First-principles data

formula; system; functional; remark; result
reaction Ta(N(CH3)2)3(NH)* → Ta(HN(CH3)2)(N(CH3)2)2N* on N-terminated ε-TaN(10-11); -; harmonic transition-state theory on RPBE//rev-vdW-DF2; -; "log10 of the forward rate constant in s⁻¹ (200 °C) 0.5; log10 of the forward rate constant in s⁻¹ (300 °C) 2.7; log10 of the forward rate constant in s⁻¹ (400 °C) 4.3; log10 of the backward rate constant in s⁻¹ (300 °C) 4.1"
reaction cyclo[CCHCHCHCH]* → cyclo[CCCHCHCH]* + H* on Mo/Si-terminated tetragonal MoSi2(110); -; harmonic transition-state theory on RPBE//rev-vdW-DF2; -; "log10 of the forward rate constant in s⁻¹ (200 °C) 10.6; log10 of the forward rate constant in s⁻¹ (300 °C) 11.2; log10 of the forward rate constant in s⁻¹ (400 °C) 11.7; log10 of the backward rate constant in s⁻¹ (300 °C, per site at unit coverages) 5.8"
CH3N(C)CH2CNCH* → CH3N(C)CH2CNC* + H* on Ni(111); -; harmonic transition-state theory on optB88-vdW//rev-vdW-DF2; the same calculation in rev-vdW-DF2 missed its lab check on barriers; "log10 of the forward rate constant in s⁻¹ (200 °C) 8.2; log10 of the forward rate constant in s⁻¹ (300 °C) 9.1; log10 of the forward rate constant in s⁻¹ (400 °C) 9.7; log10 of the backward rate constant in s⁻¹ (300 °C, per site at unit coverages) 7.0"
reaction HCOOH* + O* → HCOO* + OH* on the Mo(110) surface; -; harmonic transition-state theory on r²SCAN+rVV10//rev-vdW-DF2; the same calculation in rev-vdW-DF2 missed its lab check on barriers; "log10 of the forward rate constant in s⁻¹ (200 °C, per site at unit coverages) 11.4; log10 of the forward rate constant in s⁻¹ (300 °C, per site at unit coverages) 11.6; log10 of the forward rate constant in s⁻¹ (400 °C, per site at unit coverages) 11.8; log10 of the backward rate constant in s⁻¹ (300 °C, per site at unit coverages) 10.9"
reaction Ru(CH3NC(CH3)NCH2)(Me-amd)(CO)2* → Ru(Me-amd)(CO)2* + CH3NC(CH3)NCH2* on Ru(10-11); Me-amd: N,N'-dimethylacetamidinate; harmonic transition-state theory on r²SCAN+rVV10//rev-vdW-DF2; the same calculation in rev-vdW-DF2 missed its lab check on barriers; "log10 of the forward rate constant in s⁻¹ (200 °C) 11.5; log10 of the forward rate constant in s⁻¹ (300 °C) 11.9; log10 of the forward rate constant in s⁻¹ (400 °C) 12.2; log10 of the backward rate constant in s⁻¹ (300 °C, per site at unit coverages) 1.1"
the reaction CH3CH(CH3)C(CH3)CH3* → CH3C(CH3)C(CH3)CH3* + H* on Al-terminated RuAl(100); -; harmonic transition-state theory on optB88-vdW//rev-vdW-DF2; the same calculation in rev-vdW-DF2 missed its lab check on barriers; "log10 of the forward rate constant in s⁻¹ (200 °C) 3.8; log10 of the forward rate constant in s⁻¹ (300 °C) 5.5; log10 of the forward rate constant in s⁻¹ (400 °C) 6.7; log10 of the backward rate constant in s⁻¹ (300 °C, per site at unit coverages) 7.8"
cyclo[CH(SiH)CHCHCHCH]* → Cp* + SiH* on Ni-terminated δ-Ni2Si(100) (* = adsorbed, axes b < a < c); -; harmonic transition-state theory on optB88-vdW//rev-vdW-DF2; the same calculation in rev-vdW-DF2 missed its lab check on barriers; "log10 of the forward rate constant in s⁻¹ (200 °C) 7.7; log10 of the forward rate constant in s⁻¹ (300 °C) 8.8; log10 of the forward rate constant in s⁻¹ (400 °C) 9.6; log10 of the backward rate constant in s⁻¹ (300 °C, per site at unit coverages) 8.2"
the reaction Si3H8* → SiH3SiH2SiH2* + H* on Si-terminated C54-TiSi2(111); -; harmonic transition-state theory on RPBE//rev-vdW-DF2; "it probably has a faster way to split; the reactant is unbound in this method, so this means little"; "log10 of the forward rate constant in s⁻¹ (200 °C) 11.7; log10 of the forward rate constant in s⁻¹ (300 °C) 11.9; log10 of the forward rate constant in s⁻¹ (400 °C) 12.1"